DFT results

[r²SCAN+rVV10] clean (2×2)-reconstructed InAs(111)B surface, reaction Al(CH3)3(g) → Al(CH3)2* + CH3* (dissociative adsorption) at two atoms of one trimer (bare As and bare As), 1.92 nm² cell: R(Al-As) in the transition-state geometry, new bond = 2.56 Å, R(C-As) in the transition-state geometry, new bond = 2.25 Å, R(Al-C) in the transition-state geometry, bond broken = 2.25 Å, lower bound on the TS imaginary frequency = 91 cm-1